| Formula | Symmetry | Theory | Remark | Energy ħω_pl of the lowest plasma resonance (highest-conductivity or mean polarisation) [eV] |
|---|---|---|---|---|
| CaCu4In | F-43m, No. 216 | r2SCAN, for the best-conducting or the mean polarisation | above a zero of ε1 at 1.14 eV that is too damped to count | 9.77 |
| Mg2Ir6B | Fm-3m, No. 225 | r2SCAN, for the best-conducting or the mean polarisation | above a zero of ε1 at 7.62 eV that is too damped to count | 17.11 |
| Fe5Ga3 | Cmmm, No. 65 | r2SCAN, for the best-conducting or the mean polarisation | above a zero of ε1 at 4.29 eV that is too damped to count | 17.44 |
| MgHf4N5 | I4/m | r2SCAN, for the best-conducting or the mean polarisation | - | 3.04 |